{"formula": "4H-SiC (P63mc) at a substitutional Se doping level of 7.6×10²⁰/cm³ (1.56% of Si lattice sites)", "case": "r2SCAN cell dimensions of the dopant-free crystal, periodic neutral dopants, k site 4-fold coordinated by C, local point group 3m, spin-orbit effects excluded", "xc": "TASK on r2SCAN geometries", "remark": "not checked against measurements; another form is close in energy, and other methods may prefer it; other states lie between the host-like edges", "calculated E_g between filled and empty bands (doped supercell, sampled k-points) [eV]": 0.617}
{"formula": "lithium tantalate", "sg": "R3c, rhombohedral", "case": "LiNbO3-type phase, biaxial tension in (11-20), ε_xx = ε_yy, σ_zz = 0, z normal to the plane", "xc": "r²SCAN", "minimum acoustic tensor eigenvalue ρv² under 4% biaxial strain [GPa]": 46.0, "minimum acoustic tensor eigenvalue ρv² under 6% biaxial strain [GPa]": 9.0}
{"formula": "Ru(dmpd)2* → Ru(CH3C(CH)CHC(CH2)CH3)(dmpd)* + H* step on a ruthenium(10-15) surface precovered with 5.9 CO per nm²", "case": "1.69 nm² cell, dmpd: 2,4-dimethylpentadienyl", "xc": "harmonic transition-state theory on r2SCAN+rVV10//rev-vdW-DF2", "remark": "the same calculation in rev-vdW-DF2 missed its lab check on clean surfaces' barriers; may be too fast, as any rise to the separated fragments isn't counted", "log10 k_fwd (s⁻¹) at 200 °C": 13.0, "log10 k_fwd (s⁻¹) at 300 °C": 13.1, "log10 k_fwd (s⁻¹) at 400 °C": 13.1}
{"formula": "InMe3 adsorbed on zinc-blende ZnS(110), with one H2S for each top Zn, a third of them split into SH and H", "case": "intact molecule, surface coverage 0.82 nm^-2", "xc": "rev-vdW-DF2//r2SCAN+rVV10", "remark": "not checked against measurements", "adsorption energy, negative when adsorption is favourable [eV]": -0.73}
{"formula": "a-Si:H (10% H, H12Si108 cell)", "case": "reaction Si-Si + H2S → Si-SH + H-Si of one molecule with one Si-Si bond, at one 2.45 Å bond picked for a low product, with the attacked Si bonded to 1 H and 3 Si, and the leaving Si to 4 Si at angles of 109°, 119° and 122° to the bond", "xc": "r2SCAN+rVV10", "remark": "a learned potential made the glass; other bonds change too; some cells of the glass have a lower form", "ΔE_ZPE at the TS (vs. free gas + empty glass) [eV]": -0.05}
{"formula": "amorphous indium gallium oxide with an atomic In:Ga ratio of 3:1", "case": "O atom (bonded to 3 In and 1 Ga at 1.81 to 2.62 Å), melt-quench model no. 5, without defects", "xc": "HSE06 on r2SCAN geometries", "remark": "such values missed their lab check; a learned potential made the glass; the sign means little, as η is near 1", "¹⁷O quadrupolar coupling constant C_Q [MHz]": 2.94}
{"formula": "hydroxylated rutile SnO2(110) with 4.7 on-top OH and 4.7 bridging OH per square nanometre", "case": "reaction O-Ga(NMe2)2* + H2O → O-Ga(NMe2)(OH)* + HNMe2 (co-reactant's ligand exchange; following O-H* + Ga(NMe2)3 → O-Ga(NMe2)2* + HNMe2; the grafted Ga is bonded to one O and one OH of the surface), 1.29 nm² simulation cell", "xc": "rev-vdW-DF2//r2SCAN+rVV10", "remark": "not checked against measurements; a structure isn't fully relaxed; charge probably enters the slab's conduction band, so it's sensitive to the k-mesh and method; other bonds change too; sensitive to the slab's thickness; the reference surface relaxed to a lower form; the starting surface has a lower form; the surface rearranged as it relaxed", "adsorption energy before reaction (negative if bound) [eV]": -0.21}
{"formula": "wurtzite zinc oxide", "case": "S–vacancy complex (S_O–V_O), charge +1, spin 1/2, about Cs symmetry, nucleus: O with 4 Zn at 1.93 to 2.00 Å, 1.93 Å from the atom with the most spin, mean of 2 alike", "xc": "HSE", "remark": "this charge is never the stable one", "smallest-magnitude principal value of the ¹⁷O hyperfine tensor [MHz]": -8.66, "¹⁷O HFC principal value A_ii (second largest in magnitude) [MHz]": -8.75, "¹⁷O A-tensor eigenvalue of largest magnitude [MHz]": -21.6, "core-polarisation term of the isotropic ¹⁷O HFCC [MHz]": 3.32}